the reaction in which water breaks the Ge-Cl bond of aqueous Ge(OH)3-Cl (3 additional explicit water molecules, pure water, associative mechanism) was studied in ωB97M-V/C-PCM//B3LYP-D4 (remark: this method missed its lab check; the change with temperature is unreliable), where its log10 of the Eyring rate per bond in s⁻¹ (80 °C, in pure water) equals 7.3 and its log10 of the Eyring rate per bond in s⁻¹ (160 °C, in pure water) equals 6.5.
Al/Sc-terminated Al3Sc(111) with adsorbed AlBr2I was studied in detailed balance with unit sticking on optB88-vdW//rev-vdW-DF2 (remark: the same calculation in rev-vdW-DF2 missed its lab check on binding energies; some starts fell apart, so it may be short-lived), where its log10 of the desorption rate constant in s⁻¹ (200 °C) equals -6.6, its log10 of the desorption rate constant in s⁻¹ (300 °C) equals -2.6 and its log10 of the desorption rate constant in s⁻¹ (400 °C) equals 0.3.
Within ωB97M-V/SMD//B3LYP-D4 with 12 explicit outer waters, the aqueous-phase ligand substitution step [Cu(C3H4N2)(H2O)5]²⁺ + C3H4N2 ⇄ [Cu(C3H4N2)2(H2O)4]²⁺ + H2O (ligand, in any protonation state: pyrazole) (remark: this method missed its lab check; the method's mean absolute error on like measurements is 1.8 log units) is found to have a log10 of the binding constant at 25 °C of 4.9 and a standard Gibbs energy of reaction at 25 °C of -27.9 kJ/mol.
Sc on Si's site in 4H-SiC in P63mc (4H polytype, quasi-cubic (k) Si site, charge -1, no free-carrier scattering, 1e20 defects/cm³, averaged over directions) was studied in PBEsol (partly with r²SCAN force constants) + T-matrix and Boltzmann transport (remark: the same calculation in r2SCAN missed its lab check on dopants that give free carriers; the defect's scattering is probably a little low; from a small supercell, whose images affect the defect strongly), where its reduction of the lattice thermal conductivity at 300 K equals 53 % and its added thermal resistivity at 300 K equals 2.6 m K/kW.
Within r²SCAN on r²SCAN+rVV10 geometries, a C atom (bonded to 3 H and C) of intact adsorbed acetic acid on bare TiN(100) (coverage 0.86 per nm²) (remark: the hole is probably overscreened in this small cell; a charge-transfer final state, so the main line may lie higher) is found to have a Bader charge of C (with the core hole, counting its charge) of -1.17 e and an adsorbate's gain of Bader electrons with the core hole (which overstates the charge transfer) of 0.83.
Within PBEsol ΔSCF on r²SCAN+rVV10 geometries, a surface Zn atom (bonded to 3 O, and to Cl of the adsorbate; 1.4 Å below the adsorbate-free surface's top heavy atom) beside the adsorbed product of the step O-H* + AlCl3 → O-AlCl2* + HCl on hydroxylated wurtzite ZnO(0001) surface with 5.6 OH per nm² in bridge sites (at a coverage of 0.92/nm²) (remark: its lab check passed, but had no case like this; the slab has an unscreened polarization field; the slab's own field lowers the top's lines by roughly 0.2 eV against the substrate's; its calibration, in a metal, may not carry over; the product may have lower forms) is found to have a core-level Zn 2p3/2 binding energy (from the vacuum level of the adsorbate-free surface, calibrated to one measured line) of 1024.45 eV.
Within r²SCAN+rVV10, a surface Si atom (bonded to 4 O; 2.8 Å below the surface's top heavy atom; one of 4 alike) of α-cristobalite-type SiO2(101) with a surface OCH3 concentration of 4.9 × 10¹⁸ m⁻² is found to have a shortest bond length Si-O of 1.61 Å and a longest bond length Si-O of 1.62 Å.
a single Ru adatom at a B step (with a triangular microfacet) of Ru(0001), with Al in every third edge site was studied in transition-state theory on RPBE with PBEsol's prefactor (remark: the same calculation in r2SCAN+rVV10 missed its lab check on barriers; functionals disagree on its spin; the added element's arrangement is assumed), where its rate per path of descending the step by a hop (25 °C) equals 5.0 s⁻¹, its rate per path of descending the step by a hop (100 °C) equals 1100 s⁻¹, its rate per path of descending the step by a hop (250 °C) equals 540000 s⁻¹ and its rate per path of descending the step by a hop (400 °C) equals 1.7e+07 s⁻¹.